Simulation summary

PET-MAD-S 1.6+D3(BJ) (machine-learned potential) run on In2PAs in No. 115, under biaxial strain of -1.2% in the (001) plane (remark: without LO-TO splitting) finished: top optical phonon = 302 cm-1
PBEsol run on 10H-silicon carbide in No. 156, under biaxial strain of +3.6% in the (0001) plane finished: strain normal to the (0001) plane = -0.711 %
PBEsol run on ScLaBiFeO6 in No. 146, uniaxially strained by +1.5% along [0001] (remark: not the ground state) finished: largest spin moment on one atom = 3.665 μB, energy relative to the unstrained cell = 0.888 meV/atom, uniaxial stress, positive in tension = 1.505 GPa
PBE run on Cr3Ni9Ga4 in No. 221 finished: computed gap between filled and empty bands at the mesh's k-points, which can be wider than the band gap (0 if under 0.1 eV) = 0.00 eV